First-principles data

DFT (PBEsol) run on ScMn3Pd12 (space group P4/mmm) finished: DOS near EF (about ±0.4 eV) = 0.914 states/eV per atom, spin polarisation in the vicinity of the Fermi level = 9.47 %, maximum site-projected spin moment = 3.824 μB
MACE-MPA-0 (machine-learned potential) run on Hf8 Ni1 Pd1 (space group P4/mmm) finished: volume = 20.2 A^3/atom
optB88-vdW run on C2H4Sb4 (space group P21/c), ε_biax = +2% in the (010) plane finished: DOS near EF (about ±0.4 eV) = 0.153 states/eV per atom
OFR2 run on Mg2SnSi2O8 (space group C2/m) finished: directionally averaged hole effective mass (harmonic mean) = 2.819 mₑ
r2SCAN meta-GGA run on Zn2SiO4 (space group I-42d) finished: theoretical minimum direct band gap = 3.472 eV; vs lab value: Zn2SiO4 (willemite, R-3): band gap 5.4 eV
HSE06 hybrid DFT run on Ba1 Li1 S3 Y1 (space group P21/m) finished: theoretical minimum direct band gap = 2.733 eV
DFT-LDA run on As1 N3 O2 Si4 (space group P1), P1-ordered, unlike-pair fraction 46% (remark: doubtful: it includes the strain energy of another functional's geometry) finished: energy relative to the P1 ordering with 54% unlike pairs = -0.033 meV per atom
vdW-DF-cx run on S1 Se2 Te2 Zn5 (space group P1), P1-ordered, unlike-pair fraction 39% (remark: doubtful: it includes the strain energy of another functional's geometry) finished: energy relative to the P1 ordering with 67% unlike pairs = 1.358 meV per atom